Simulation summary

Q: What does rev-vdW-DF2 give for the reaction MoCp(CO)2(NO)(g) + 17/18 O3(g) → Mo(s) + 5/6 CpH(g) + 2 CO2(g) + 5/6 CO(g) + NO(g) (remark: this method missed its lab check, putting depositions too far uphill)?
A: The E_elec(products) − E_elec(reactants) is -4.41 eV, the reaction Gibbs energy at 200 °C with all gaseous species at partial pressures of 1 bar is -6.28 eV, the reaction Gibbs energy at 300 °C with all gaseous species at partial pressures of 1 bar is -6.65 eV and the reaction Gibbs energy at 400 °C with all gaseous species at partial pressures of 1 bar is -7.02 eV.

Q: What does PBE0-D3(BJ)//ωB97X-D3(BJ) give for the gas-phase dissociative electron attachment e⁻ + Zn(OiPr) → Zn + OiPr⁻ (remark: not checked against measurements)?
A: The E_th (thermochemical, 0 K) is -0.42 eV.

Q: What does LAK on r²SCAN geometries give for a Ga atom (neighbours O at 1.88, 1.90, 1.98, 1.98 and 2.01 Å; nearest metal Ga at 2.88 Å; 4.74 Å from the defect) at an O vacancy holding one H (charge 0; as H on metal; the missing O was bonded to 3 Ga; nearest metals Ga at 1.9 Å, Ga at 1.9 Å, Ga at 2.0 Å, Ga at 3.1 Å and Ga at 3.6 Å) in non-crystalline In-Ga oxide of metal composition In:Ga = 1:5 (remark: a learned potential made the glass; this form is never the stable one in HSE06)?
A: The atomic s spin population ρ_s in the PAW sphere is 0.002 electrons, the atomic p spin population (PAW sphere) is 0.001 electrons and the atomic d spin population ρ_d within the PAW radius is 0.000 electrons.

Q: What does PBEsol ΔSCF on r²SCAN+rVV10 geometries give for a C atom (bonded to 3 H and C) of intact adsorbed AlH3(NEtMe2) on α-cristobalite SiO2(101) with 4.9 single silanols per nm² (coverage 0.61 per nm²) (remark: not checked against measurements)?
A: The core-level C 1s binding-energy shift (relative to C bonded to 3 H and C in gaseous AlH3(NEtMe2)) is -0.65 eV.

Q: What does r²SCAN+rVV10 give for perovskite-type PbHfO3 (stress-free R3c crystal, a ≤ b ≤ c along the pseudocubic cell edges) (remark: this method missed its lab check; the cell is polar, so this may be a frozen ferroelectric's response)?
A: The ω_soft (E ∥ a) is 51 cm^-1, the soft TO mode frequency for E ∥ b is 51 cm^-1, the c-axis soft-mode frequency is 51 cm^-1, the soft-mode dielectric strength normalised to the sum over all polar phonons (E ∥ a) is 0.11, the ratio of the soft-mode dielectric strength to the ionic permittivity along b is 0.11 and the soft-mode share of the c-axis lattice permittivity is 0.43.

Q: What does harmonic transition-state theory on optB88-vdW//rev-vdW-DF2 give for dissociation of adsorbed NbF5 into NbF4* and F* on Si-terminated NbSi2(10-12) (remark: the same calculation in rev-vdW-DF2 missed its lab check on barriers)?
A: The 200 °C forward rate constant, log10(k/s⁻¹) is 12.5, the 300 °C forward rate constant, log10(k/s⁻¹) is 12.5, the 400 °C forward rate constant, log10(k/s⁻¹) is 12.6, the common logarithm of the rate constant of the back reaction in s⁻¹ per site, at 300 °C and unit coverages is 5.7 and the common logarithm of the reaction probability per molecule striking the surface from the gas at 300 °C is 0.0.

Q: What does LAK on r²SCAN geometries give for an O atom (bonded to 2 In and 2 Ga; 3.61 Å from the defect) at interstitial H (charge +1; as a hydroxyl; nearest metals Zn at 2.4 Å, Ga at 2.5 Å, In at 2.6 Å, In at 2.9 Å and Ga at 3.0 Å) in In-Ga-Zn oxide (amorphous, 3:2:1 metal atomic ratio) (remark: such values missed their lab check; a learned potential made the glass)?
A: The ¹⁷O quadrupole coupling constant (C_Q) is -2.53 MHz.

Q: What does DD-PBE0 on HSE06 geometries give for an O–O defect pair (O_i–O_N) in beta-silicon nitride (charge 0, spin 1/2, on the N site with 3 Si at a mean 1.73 Å, about Cs symmetry, nucleus: O with 1 Si at 1.64 Å, part of the defect and with the most spin)?
A: The ¹⁷O A_iso is -47.1 MHz, the uniaxial hyperfine constant b of the oxygen-17 nucleus (A∥ = a + 2b) is -106 MHz, the ¹⁷O quadrupole coupling constant is -10.8 MHz and the N↑ − N↓ in the atom's Voronoi cell is 0.653 electrons.

Q: What does r²SCAN with HSE06 band edges give for interstitial As (As_i) in wurtzite zinc oxide (P6_3mc) (optimal growth conditions for doping, As at 0 eV on a chemical-potential scale where the pure element is 0) (remark: a lower state may be missing; not checked against measurements)?
A: The defect formation energy ΔH_D,q (q = +2, E_F = E_V) is 0.84 eV, the defect formation energy ΔH_D,q (q = +1, E_F = E_V) is 2.61 eV, the defect formation energy ΔH_D,q (q = 0, E_F = E_V) is 4.61 eV and the defect formation energy ΔH_D,q (q = -1, E_F = E_V) is 7.55 eV.

Q: What does ωB97M-V//r²SCAN+rVV10 give for the reaction [C2H3O2]* + Ru(tmm)(CO)3 → [C2H3O2]Ru(tmm)(CO)2* + CO (Ru(tmm)(CO)3 = tricarbonyl(trimethylenemethane)ruthenium) at a full inhibitor layer of acetic acid (bound by AcOH + OH* → C2H3O2* + H2O; 6.7 per nm²) on non-crystalline HfO2 with 6.7 surface OH groups per square nanometer (1.19 nm² of surface per supercell) (remark: not checked against measurements; one patch of a glass that a learned potential made)?
A: The energy of the adsorbed products relative to the separated reactants is 0.33 eV and the reaction energy from the separated reactants to the separated products is 0.59 eV.

Task: estimate the PBEsol (partly with r²SCAN force constants) + T-matrix and Boltzmann transport result for a substitutional Hf atom (Hf_Si) in diamond cubic silicon (neutral, Hf relaxed off-center, defect concentration 1 × 10²⁰ cm⁻³) (remark: the same calculation in r2SCAN missed its lab check; from a small supercell, whose images affect the defect strongly).
Answer: average phonon-defect scattering rate at 1 THz 2.2 ns⁻¹, average phonon-defect scattering rate at 1.5 THz 110 ns⁻¹, average phonon-defect scattering rate at 2 THz 380 ns⁻¹, average phonon-defect scattering rate at 3 THz 200 ns⁻¹, average phonon-defect scattering rate at 4 THz 160 ns⁻¹ and average phonon-defect scattering rate at 6 THz 150 ns⁻¹

Q: What does r²SCAN give for an O atom (bonded to 3 In; 3.10 Å from the defect) at interstitial H (charge +1; as a hydroxyl; nearest metals Ga at 2.3 Å, Ga at 2.4 Å, Ga at 2.6 Å, Zn at 2.7 Å and In at 2.7 Å) in In-Ga-Zn oxide (amorphous, 2:2:1 metal atomic ratio) (remark: not checked against measurements; a learned potential made the glass; without the cell's charged background, about 0.2 eV higher per unit of positive charge; with the core hole its sign may differ)?
A: The O 1s BE shift (initial state only) vs. mean O BE of the defect-free film is 0.11 eV and the initial-state O 1s core-level binding energy shift relative to the same atom in the defect-free structure is 0.01 eV.

Q: What does ωB97M-V/SMD//B3LYP-D4 with no outer waters give for the aqueous conversion of [Cu(H3SiO4)2(H2O)4] (octahedral, doublet, ligand bound by 2 O, protonated at O ×6) to [Cu(H3SiO4)2(H2O)3] (square pyramidal, doublet, ligand bound by 2 O, protonated at O ×6) (balanced by liquid water; ligand, in any protonation state: silicate) (remark: not checked against measurements)?
A: The ΔG°(25 °C) is -11.0 kJ/mol.

Task: estimate the r²SCAN result for As on N's site next to a vacancy of Ga in wurtzite GaN (P63mc) (in its lowest form at each charge) (remark: not checked against measurements).
Answer: minimum eigenvalue of the elastic dipole tensor P(q = -3), electron chemical potential at the VBM (positive for a defect that expands the host) 11.1 eV, middle eigenvalue of the elastic dipole tensor, charge state -3, E_F at the valence band maximum (positive for lattice expansion) 14.8 eV and largest elastic dipole eigenvalue at charge -3, Fermi energy at the valence-band maximum (positive if the lattice expands) 23.9 eV

Q: What does r²SCAN give for an O atom (neighbours Ga at 1.84 Å (which has 3 O), Ga at 1.88 Å (4 O), Zn at 2.02 Å (4 O); 3.26 Å from the defect) at an O vacancy holding one H (charge 0; as H on metal; the missing O was bonded to 2 Ga and 1 Zn; nearest metals Zn at 1.4 Å, Ga at 1.9 Å, Ga at 2.3 Å, Zn at 3.1 Å and Zn at 3.7 Å) in amorphous In-Ga-Zn oxide (In:Ga:Zn = 1:3:2) (remark: not checked against measurements; a learned potential made the glass; this form is never the stable one in HSE06)?
A: The isotropic ¹⁷O hyperfine constant a_iso is -33.0 MHz, the principal value of A(¹⁷O) with the smallest magnitude is -22.1 MHz, the ¹⁷O hyperfine principal value (intermediate in magnitude) is -22.5 MHz and the largest-magnitude principal component of the oxygen-17 hyperfine interaction is -54.3 MHz.

Q: What does r²SCAN give for the O-site F dopant in low-density a-InGaZnO4 (5.24 g/cc) (charge -1, as a fluoride ion, with two electrons trapped near it, with F bonded to In at 2.11 Å, In at 2.14 Å) (remark: a learned potential made the glass; in a larger cell the conduction band may take its electrons)?
A: The highest local vibrational mode frequency of the defect (harmonic, frozen host) is 422 cm^-1 and the AIM charge q(F) of that atom is -0.82 e.